Computed values

Compound & Space group & Method & Result \\
\hline
BaPdCu$_{2}$ & R3m & r2SCAN meta-GGA & magnitude of the Pd quadrupole coupling constant 180 MHz; highest nuclear quadrupole resonance frequency of palladium 54.0 MHz \\
Pd$_{3}$VTe$_{4}$ & R3m & r²SCAN+rVV10 & magnitude of the V quadrupole coupling constant 4.53 MHz; highest nuclear quadrupole resonance frequency of vanadium 0.970 MHz \\
HfCoRu$_{2}$C & P4/mmm & r2SCAN meta-GGA & magnitude of the Co quadrupole coupling constant 20.7 MHz; highest nuclear quadrupole resonance frequency of cobalt 4.44 MHz; principal EFG component V$_{zz}$ at the Ru site -4.49 ×10²¹ V/m²; η$_{Q}$(Ru) 0.52; magnitude of the Ru quadrupole coupling constant 50.0 MHz; highest nuclear quadrupole resonance frequency of ruthenium 14.3 MHz \\
MnRhCuZn & I$\bar{4}$m2 & r2SCAN meta-GGA & magnitude of the Zn quadrupole coupling constant 2.69 MHz; highest nuclear quadrupole resonance frequency of zinc 0.806 MHz \\
cotunnite-type BaBrCl & - & r²SCAN+rVV10 & magnitude of the Br quadrupole coupling constant 32.2 MHz; highest nuclear quadrupole resonance frequency of bromine 16.5 MHz; principal EFG component V$_{zz}$ at the Cl site -1.11 ×10²¹ V/m²; η$_{Q}$(Cl) 0.53; magnitude of the Cl quadrupole coupling constant 2.18 MHz; highest nuclear quadrupole resonance frequency of chlorine 1.14 MHz \\
KNiRuCl$_{6}$ & P312 & r²SCAN+U+rVV10 & magnitude of the Ni quadrupole coupling constant 4.54 MHz; highest nuclear quadrupole resonance frequency of nickel 2.27 MHz; principal EFG component V$_{zz}$ at the Ru site -19.8 ×10²¹ V/m²; η$_{Q}$(Ru) 0.27; magnitude of the Ru quadrupole coupling constant 220 MHz; highest nuclear quadrupole resonance frequency of ruthenium 65.1 MHz \\
LaBr$_{2}$F & P6$_{3}$/mmc & r²SCAN+rVV10 & magnitude of the Br quadrupole coupling constant 14.5 MHz; highest nuclear quadrupole resonance frequency of bromine 7.27 MHz; principal EFG component V$_{zz}$ at the F site -4.98 ×10²¹ V/m²; η$_{Q}$(F) 0.00 \\
Co2Ni & Immm & r2SCAN meta-GGA & magnitude of the Ni quadrupole coupling constant 4.00 MHz; highest nuclear quadrupole resonance frequency of nickel 2.08 MHz \\
Pd$_{2}$Au$_{3}$In$_{2}$ & C2/m & r2SCAN meta-GGA & magnitude of the In quadrupole coupling constant 84.3 MHz; highest nuclear quadrupole resonance frequency of indium 13.1 MHz \\
C$_{15}$H$_{12}$BF$_{4}$N$_{3}$O & P$\bar{1}$ & r²SCAN+rVV10 & magnitude of the O quadrupole coupling constant 7.97 MHz; highest nuclear quadrupole resonance frequency of oxygen 2.23 MHz \\
Ca$_{4}$CuGa & I422 & r2SCAN meta-GGA & magnitude of the Cu quadrupole coupling constant 9.25 MHz; highest nuclear quadrupole resonance frequency of copper 4.62 MHz; principal EFG component V$_{zz}$ at the Ga site 5.46 ×10²¹ V/m²; η$_{Q}$(Ga) 0.00; magnitude of the Ga quadrupole coupling constant 22.6 MHz; highest nuclear quadrupole resonance frequency of gallium 11.3 MHz \\
MgPd2Ga2 & C2/c & r2SCAN meta-GGA & magnitude of the Pd quadrupole coupling constant 113 MHz; highest nuclear quadrupole resonance frequency of palladium 30.3 MHz; principal EFG component V$_{zz}$ at the Ga site -4.80 ×10²¹ V/m²; η$_{Q}$(Ga) 0.95; magnitude of the Ga quadrupole coupling constant 19.8 MHz; highest nuclear quadrupole resonance frequency of gallium 11.3 MHz \\
RbCuFe$_{2}$Cl$_{8}$ & C2/m & r²SCAN+U+rVV10 & magnitude of the Cu quadrupole coupling constant 8.13 MHz; highest nuclear quadrupole resonance frequency of copper 4.21 MHz; principal EFG component V$_{zz}$ at the Fe site -2.39 ×10²¹ V/m²; η$_{Q}$(Fe) 0.27 \\
TaNb$_{2}$C$_{2}$ & Immm & r2SCAN meta-GGA & magnitude of the Nb quadrupole coupling constant 31.6 MHz; highest nuclear quadrupole resonance frequency of niobium 5.21 MHz; principal EFG component V$_{zz}$ at the C site 0.43 ×10²¹ V/m²; η$_{Q}$(C) 0.35 \\
Ca$_{5}$In$_{2}$Ga$_{2}$ & Cmce & r2SCAN meta-GGA & magnitude of the Ga quadrupole coupling constant 36.7 MHz; highest nuclear quadrupole resonance frequency of gallium 18.5 MHz \\
Mg2TcGa3 & #166 & r2SCAN meta-GGA & magnitude of the Tc quadrupole coupling constant 6.84 MHz; highest nuclear quadrupole resonance frequency of technetium 1.14 MHz; principal EFG component V$_{zz}$ at the Ga site -14.4 ×10²¹ V/m²; η$_{Q}$(Ga) 0.13; magnitude of the Ga quadrupole coupling constant 59.4 MHz; highest nuclear quadrupole resonance frequency of gallium 29.8 MHz \\
La$_{2}$MgPd$_{3}$Si$_{4}$ & P$\bar{4}$m2 & r2SCAN meta-GGA & magnitude of the Mg quadrupole coupling constant 3.18 MHz; highest nuclear quadrupole resonance frequency of magnesium 0.953 MHz \\
SrMgNiF$_{6}$ & P$\bar{3}$1c & r²SCAN+U & magnitude of the Mg quadrupole coupling constant 1.24 MHz; highest nuclear quadrupole resonance frequency of magnesium 0.373 MHz; principal EFG component V$_{zz}$ at the Ni site 0.34 ×10²¹ V/m²; η$_{Q}$(Ni) 0.00; magnitude of the Ni quadrupole coupling constant 1.33 MHz; highest nuclear quadrupole resonance frequency of nickel 0.663 MHz \\
LaMgCuSn$_{2}$ & I$\bar{4}$m2 & r2SCAN meta-GGA & magnitude of the Mg quadrupole coupling constant 3.42 MHz; highest nuclear quadrupole resonance frequency of magnesium 1.03 MHz; principal EFG component V$_{zz}$ at the Cu site -0.65 ×10²¹ V/m²; η$_{Q}$(Cu) 0.00; magnitude of the Cu quadrupole coupling constant 3.48 MHz; highest nuclear quadrupole resonance frequency of copper 1.74 MHz \\
Ti$_{2}$MnCo & P4/mmm & r2SCAN meta-GGA & magnitude of the Mn quadrupole coupling constant 23.7 MHz; highest nuclear quadrupole resonance frequency of manganese 7.10 MHz; principal EFG component V$_{zz}$ at the Co site 2.99 ×10²¹ V/m²; η$_{Q}$(Co) 0.00; magnitude of the Co quadrupole coupling constant 30.4 MHz; highest nuclear quadrupole resonance frequency of cobalt 6.52 MHz \\
ordered Ba$_{0.5}$Sr$_{0.5}$Pt$_{2}$Sn & P$\bar{6}$m2 & r2SCAN meta-GGA & magnitude of the Sr quadrupole coupling constant 52.6 MHz; highest nuclear quadrupole resonance frequency of strontium 8.76 MHz; principal EFG component V$_{zz}$ at the Sn site 16.5 ×10²¹ V/m²; η$_{Q}$(Sn) 0.00 \\
SrMg$_{2}$In$_{3}$ & Cmcm & r2SCAN meta-GGA & magnitude of the Mg quadrupole coupling constant 2.89 MHz; highest nuclear quadrupole resonance frequency of magnesium 0.824 MHz \\
MgTiIr$_{4}$Zn$_{2}$ & P4/mmm & r2SCAN meta-GGA & magnitude of the Ti quadrupole coupling constant 2.46 MHz; highest nuclear quadrupole resonance frequency of titanium 0.528 MHz \\
NaTiSe$_{2}$ & R$\bar{3}$m & r2SCAN meta-GGA & magnitude of the Ti quadrupole coupling constant 4.08 MHz; highest nuclear quadrupole resonance frequency of titanium 0.873 MHz; principal EFG component V$_{zz}$ at the Se site -0.90 ×10²¹ V/m²; η$_{Q}$(Se) 0.00 \\